Computed values

monoclinic Mo₃K₂O₁₀ (C2/c, monoclinic)
functional: r²SCAN
net magnetic moment: 0.00 μB/atom

In7Bi (Fm-3m)
functional: r²SCAN
net magnetic moment: 0.00 μB/atom

orthorhombic ScZnCsS₃ (Cmcm, orthorhombic)
functional: r2SCAN+rVV10
net magnetic moment: 0.00 μB/atom

tetragonal Cu₂La₄O (I4/mmm, tetragonal)
functional: r2SCAN+rVV10
net magnetic moment: 0.00 μB/atom

rhombohedral NiCa₄O₆ (R3̄c, rhombohedral)
functional: r²SCAN
net magnetic moment: 0.00 μB/atom

tetragonal Pd₄SrP₂ (P4₂/mnm, tetragonal)
functional: r²SCAN
net magnetic moment: 0.00 μB/atom

triclinic SnCaGeO₅ (P1̄, triclinic)
functional: r²SCAN
net magnetic moment: 0.00 μB/atom

orthorhombic Si₂S (Cmcm, orthorhombic)
functional: r2SCAN+D4
net magnetic moment: 0.00 μB/atom